According to HSE06, a silicon dangling bond back-bonded to three silicon atoms near the interface of HfO<sub>2</sub> with Si(001) (0.7 Å into the Si from interface 2, the lower (001) face of Si against HfO2, total charge -1, reaction: Si-H + H in a bond of the channel → bare Si + H2) (remark: one path at one site in one model; only one step of a longer route, starting from an intermediate; this method missed its lab check) has an energy of the initial state relative to the neutral dangling bond alone, H2 in the gas and an electron at the conduction edge of Si of -0.91 eV and an energy of the transition state relative to the neutral dangling bond alone, H2 in the gas and an electron at the conduction edge of Si of 0.08 eV.